Simulation summary

With r2SCAN molecular dynamics, we obtain for the recoil ejection of Br from the surface of bare p(2×2) buckled-dimer (100) surface of silicon modified by adding 13.5 bromine atoms per square nanometer (outermost Br atom with 1 Br-Si bond to the surface, 5.369 eV recoil along the outward surface normal, 1.18 nm² cell, 0 K, single trajectory) an out-of-plane kinetic energy of the bromine atom at 15.6 fs of 4.46 eV, an out-of-plane kinetic energy of the bromine atom at 33.2 fs of 3.16 eV, an out-of-plane kinetic energy of the bromine atom at 50.58 fs of 2.19 eV, an out-of-plane kinetic energy of the bromine atom at 78.3 fs of 1.19 eV, an out-of-plane kinetic energy of the bromine atom at 110.1 fs of 0.62 eV and an out-of-plane kinetic energy of the bromine atom at 157.79 fs of 0.36 eV.